Computed values

Task: estimate the dielectric-dependent PBE0 result for the Tm2O3/monolayer MoSe2 insulator-semiconductor interface (remark: a learned potential made the glass; this method failed its lab check; 4f levels left out).
Answer: calculated band-gap energy of the gate insulator 5.657 eV